First-principles data

TiNb3Co4 (P4/mmm); DFT-PBE; net magnetization: 0.8 μ_B/atom
HfMn3Fe3Ge6 (P2), uniaxially strained by -2% along [100]; DFT-PBEsol; net magnetization: 0.7 μ_B/atom
V4Co4N (Imm2), uniaxial strain ∥ [010]: -3%, transverse dimensions constant; DFT-PBEsol; net magnetization: 0.1 μ_B/atom
Ca2MoFeSi2 (P-4m2), P = 3 GPa; DFT-PBEsol; net magnetization: 0.4 μ_B/atom